## bare Si(100) slab with p(2×2) dimer buckling, N atom (in C9H17HfN2; bonded to 2 C and Hf) of the adsorbed product of the step HfCp(NMe2)3 → Hf(C5H5)(NMe2)2* + NMe2*, at a coverage of 0.85/nm²
HSE06 ΔSCF on r2SCAN+rVV10 geometries results
remark: its lab check passed, but had no case like this; the product may have lower forms
N 1s core-level binding energy (CLBE, from the surface's pre-adsorption vacuum level, aligned to one measured peak): 403.51 eV

## SiO$_{2}$(101) (α-cristobalite, single SiOH: 4.9 nm⁻²), N atom (in C6H20HfLaN3O2; bonded to 2 C, Hf and La) of the adsorbed product of the step La-O-H* + Hf(NMe2)4 → La-O-Hf(NMe2)3* + HNMe2 (earlier: LaCp3 binds at O-H and loses Cp as CpH, then H2O replaces the grafted group's Cp with OH, releasing CpH (twice)), at a coverage of 0.61/nm²
HSE06 ΔSCF on r2SCAN+rVV10 geometries results
remark: its lab check passed, but had no case like this; the product may have lower forms
N 1s core-level binding energy (CLBE, from the surface's pre-adsorption vacuum level, aligned to one measured peak): 403.94 eV

## F-covered GaN(0001) (3 F per 4 topmost Ga)
HSE06 ΔSCF on r2SCAN+rVV10 geometries results
remark: its lab check passed, but had no case like this; the slab has an unscreened polarization field
interior N 1s BE (depth ≈ 6 Å, vs. E$_{vac}$, one-point calibration to experiment): 404.29 eV

## (0001) face of beta-Si$_{3}$N$_{4}$ bearing 6.0 NH$_{2}$ and 6.0 NH species per square nanometre, N atom (in C3H12HfN3; bonded to 2 C and Hf) of the adsorbed product of the step N-Hf(NH2)(NEtMe)2* + NH3 → N-Hf(NH2)2(NEtMe)* + HNEtMe (earlier: Hf(NEtMe)4 binds at N-H and loses NEtMe as HNEtMe, then NH3 replaces the grafted group's NEtMe with NH2, releasing HNEtMe), at a coverage of 0.67/nm²
HSE06 ΔSCF on r2SCAN+rVV10 geometries results
remark: its lab check passed, but had no case like this; the product may have lower forms
N 1s core-level binding energy (CLBE, from the surface's pre-adsorption vacuum level, aligned to one measured peak): 401.44 eV
N 1s relative binding energy (substrate line set to zero): 1.00 eV

## AlN(0001), with NH2 on three in four of the top Al atoms and NH3 on the rest, surface N atom (bonded to 2 H, N and Al; donating 2 H bonds to N; level with the adsorbate-free surface's top heavy atom) beside reacted F2 (split into HF (with H from the slab, with no bond to the surface) and F (on Al)), coverage 1.00 per nm²
r2SCAN ΔSCF on r2SCAN+rVV10 geometries results
remark: its lab check passed, but had no case like this; the slab has an unscreened polarization field; the slab's own field lowers the top's lines by roughly 0.55 eV against the substrate's; other products may be lower
N 1s core-level binding energy (CLBE, from the surface's pre-adsorption vacuum level, aligned to one measured peak): 404.21 eV
N 1s relative binding energy (substrate line set to zero): 3.51 eV
N 1s BE shift from the substrate line (initial-state part only): 2.54 eV

## Mo(110) surface with a 1/2 ML (2×1) oxygen overlayer in threefold sites, N atom (bonded to 2 C and Si) of intact adsorbed SiH3(NiPr2), at a coverage of 0.89/nm²
r2SCAN ΔSCF on r2SCAN+rVV10 geometries results
remark: its lab check passed, but had no case like this; at best metastable, as a reacted form is lower; the hole is probably overscreened in this small cell
N 1s core-electron binding energy (CEBE) from E$_{F}$ on a scale anchored to one measured line: 398.25 eV

## pristine ruthenium (0001) substrate, N atom (bonded to 2 C and Hf) of intact adsorbed Hf(NMe2)4, at a coverage of 0.99/nm²
RPBE ΔSCF on r2SCAN+rVV10 geometries results
remark: its lab check passed, but had no case like this; the hole is probably overscreened in this small cell; a charge-transfer final state, so the main line may lie higher
N 1s core-electron binding energy (CEBE) from E$_{F}$ on a scale anchored to one measured line: 398.01 eV

## clean rutile TiO$_{2}$(110), N atom (in C2H6N; bonded to 2 C, and to Ti of the surface) of the adsorbed product of the step SiMe3(NMe2) → SiMe3* + NMe2*, at a coverage of 0.87/nm²
HSE06 ΔSCF on r2SCAN+rVV10 geometries results
remark: its lab check passed, but had no case like this; the product may have lower forms
N 1s core-level binding energy (CLBE, from the surface's pre-adsorption vacuum level, aligned to one measured peak): 403.55 eV

## amorphous InGaZnO$_{4}$ with 6.9 OH groups/nm², N atom (in C11H24N3Zr; bonded to H, 2 C and Zr; donating an H bond to O) of reacted ZrCp(NMe2)3 (turned into C11H24N3Zr (with H from the slab, on Ga and O)), at a coverage of 0.86/nm²
PBEsol ΔSCF on r2SCAN+rVV10 geometries results
remark: its lab check passed, but had no case like this; one small patch, and a learned potential made the glass; the surface is metastable, as it has a lower form; other products may be lower
N 1s core-level binding energy (CLBE, from the surface's pre-adsorption vacuum level, aligned to one measured peak): 404.62 eV

## pristine NiAl(110), N atom (bonded to 2 H and C, and to Al of the surface) of intact adsorbed MeNH2, at a coverage of 1.08/nm²
RPBE ΔSCF on r2SCAN+rVV10 geometries results
remark: its lab check passed, but had no case like this
N 1s core-electron binding energy (CEBE) from E$_{F}$ on a scale anchored to one measured line: 400.32 eV

## pristine TiN(100), N atom (in C4H12NSi; bonded to 2 C and Si, and to Ti of the surface) of the adsorbed product of the step SiMe2(NMe2)2 → SiMe2(NMe2)* + NMe2*, at a coverage of 0.86/nm²
r2SCAN ΔSCF on r2SCAN+rVV10 geometries results
remark: its lab check passed, but had no case like this; the product may have lower forms; the hole is probably overscreened in this small cell
N 1s core-electron binding energy (CEBE) from E$_{F}$ on a scale anchored to one measured line: 399.51 eV
N 1s relative binding energy (substrate line set to zero): 2.29 eV
final-state component of the N 1s CLS (referenced to the substrate line): 1.49 eV

## TiN(001)/a-HfO$_{2}$/TiN(001) stack with 5.2 extra O atoms per nm², N atom (bonded to 1 Si at 1.74 Å and 3 Ti at 2.03 to 2.11 Å; bonded to the added Si; in the electrode's outer plane) at Si on Ti's site (0.9 Å outside the electrode's outer plane) in a stack
r2SCAN ΔSCF results
remark: atoms' shifts narrowly missed their lab check; one small model of the interface; the stack has a lower, rebuilt form; includes a wider rearrangement of the stack; atoms move off their sites
BE(N 1s) from the Fermi level after calibration against a single measured line: 396.17 eV
N 1s binding energy shift with respect to the average peak position within the electrode without the defect: -1.12 eV

## gaseous ethyldimethylamine (NEtMe2), N atom (bonded to 3 C), isolated-molecule calculation
HSE06 ΔSCF on r2SCAN+rVV10 geometries results
N 1s core ionization energy (vacuum-level reference, calibrated using one measured peak): 404.59 eV
N 1s binding energy shift relative to N bonded to 3 H in gas-phase NH$_{3}$: -0.93 eV

## bare α-Al2O3(0001), N atom (bonded to 2 C and Si, and to Al of the surface) of intact adsorbed SiMe3(NMe2), coverage 0.73 per nm²
PBEsol ΔSCF on r2SCAN+rVV10 geometries results
remark: its lab check passed, but had no case like this
N 1s core-level binding energy (CLBE, from the surface's pre-adsorption vacuum level, aligned to one measured peak): 405.02 eV

## pristine iridium (111) substrate, N atom (bonded to 2 C and Ti) of intact adsorbed Ti(NMe2)4, at a coverage of 0.98/nm²
PBEsol ΔSCF on r2SCAN+rVV10 geometries results
remark: its lab check passed, but had no case like this; the hole is probably overscreened in this small cell; a charge-transfer final state, so the main line may lie higher
N 1s core-electron binding energy (CEBE) from E$_{F}$ on a scale anchored to one measured line: 397.87 eV

## gaseous (tert-butylimido)tris(diethylamido)niobium (Nb(NtBu)(NEt2)3), N atom (bonded to 2 C and Nb; one of 3 alike), isolated-molecule calculation
PBEsol ΔSCF on r2SCAN+rVV10 geometries results
remark: its lab check passed, but lacked some of these elements
N 1s core ionization energy (vacuum-level reference, calibrated using one measured peak): 402.78 eV
N 1s binding energy shift relative to N bonded to 3 H in gas-phase NH$_{3}$: -2.74 eV

## pristine MgO(100), N atom (bonded to 2 H and N, and to Mg of the surface; one of 2 alike) of intact adsorbed N2H4, at a coverage of 0.71/nm²
r2SCAN ΔSCF on r2SCAN+rVV10 geometries results
N 1s core-level binding energy (CLBE, from the surface's pre-adsorption vacuum level, aligned to one measured peak): 405.77 eV

## 4H-SiC(0001), with one H on each top Si atom, N atom (in C6H18HfN3; bonded to 2 C and Hf; one of 3 alike) of the adsorbed product of the step Si-H* + Hf(NMe2)4 → Si-Hf(NMe2)3* + HNMe2, coverage 1.02 per nm²
r2SCAN ΔSCF on r2SCAN+rVV10 geometries results
remark: its lab check passed, but had no case like this; the product may have lower forms
N 1s core-level binding energy (CLBE, from the surface's pre-adsorption vacuum level, aligned to one measured peak): 403.26 eV

## amorphous HfO$_{2}$ with a surface fluorine density of 6.7 nm⁻², N atom (bonded to 2 C and Si, and to Hf of the surface) of intact adsorbed SiMe3(NMe2), at a coverage of 0.84/nm²
HSE06 ΔSCF on r2SCAN+rVV10 geometries results
remark: its lab check passed, but had no case like this; one small patch, and a learned potential made the glass; the surface is metastable, as it has a lower form
N 1s core-level binding energy (CLBE, from the surface's pre-adsorption vacuum level, aligned to one measured peak): 404.96 eV

## clean monoclinic ZrO$_{2}$($\bar{1}$11) surface, N atom (in C3H8N; bonded to 2 C, and to Zr of the surface) of the adsorbed product of the step Hf(NEtMe)4 → Hf(NEtMe)3* + NEtMe*, at a coverage of 0.75/nm²
HSE06 ΔSCF on r2SCAN+rVV10 geometries results
remark: its lab check passed, but had no case like this; the product may have lower forms
N 1s core-level binding energy (CLBE, from the surface's pre-adsorption vacuum level, aligned to one measured peak): 401.91 eV

## pristine CoSi$_{2}$(111) terminated by a complete Si–Co–Si triple layer, N atom (bonded to 2 C and Ta; N-C 1.45 to 1.46 Å, N-Ta 1.98 Å) of intact adsorbed Ta(NMe2)5, at a coverage of 0.91/nm²
PBEsol ΔSCF on r2SCAN+rVV10 geometries results
remark: its lab check passed, but had no case like this; at best metastable, as a reacted form is lower; the hole is probably overscreened in this small cell; a charge-transfer final state, so the main line may lie higher
N 1s core-electron binding energy (CEBE) from E$_{F}$ on a scale anchored to one measured line: 399.29 eV

## pristine copper (111) substrate, N atom (bonded to 2 H and C, and to Cu of the surface) of intact adsorbed MeNH2, at a coverage of 1.14/nm²
r2SCAN ΔSCF on r2SCAN+rVV10 geometries results
remark: its lab check passed, but had no case like this
N 1s core-electron binding energy (CEBE) from E$_{F}$ on a scale anchored to one measured line: 399.88 eV